crystal  space group  system  theory  remark  classical (001) in-plane migration barrier (no ZPE) [eV]  migration energy Em within the (001) plane including r2SCAN ZPE [eV]
Al1 N2 Ti1  I41/amd  migration of the I interstitial, at the energy minimum I displaces one N atom and sits on its lattice site  r2SCAN+rVV10 on rescaled r2SCAN geometries  not checked against measurements; the small cell strains the interstitial, raising its energy; the small cell strains the saddle, raising its energy; a lower path may have been missed; reaching this path from the most stable site may cost more; by separate channels that join only at a higher energy  4.06  4.05
V2AlC  P63/mmc  N migration by the interstitial mechanism  r2SCAN+rVV10 on rescaled r2SCAN geometries  not checked against measurements  2.05  2.02